compound, symmetry, system, theory, remark, computed E_gap [eV], lab value
ZrPtSi2, Pmn21, -2.4% (010) biaxial strain, DFT-PBE, -, 0.0, -
In4Al2P3Sb3, P3m1, "uniaxially strained by +2.25% along [0001], zero transverse strain", DFT (r2SCAN), -, 0.0, -
InCuSe, Cmme, -, PBE+U, -, 0.0, -
HfVCN, R3m, -, DFT (LDA), -, 0.0, -
Tl2Ga2SeTe3, Fmm2, +1% biaxial strain in the (100) plane, DFT-PBEsol, -, 0.2, -
KScZn2F8, Cm, -, optB88-vdW, -, 4.2, -
IrSi, Pm-3m, -, DFT-PBEsol, -, 0.0, -
AlSb, F-43m, -, DFT-PBEsol, -, 1.2, "band gap = 1.58 eV (sphalerite, 300 K, indirect)"
TiSn3S4Se4, C2/m, +1% (010) biaxial strain, revTPSS, doubtful: the gap is so narrow that the bands may be crossed or inverted, 0.0, -
MnAu2, I4/mmm, +2.4% (001) biaxial strain, vdW-DF-cx, -, 0.0, -
NiAs2, Pa-3, using the PtAs2 cell parameters, DFT (r2SCAN), -, 0.0, "unstrained NiAs2 (β, rammelsbergite, marcasite type, Pnnm): band gap = 0.05 eV (ceramic, thermal gap, approximate, from data at 400-500 K, resistivity vs temperature)"
TaW5N6, P-6m2, -, LAK, -, 0.0, -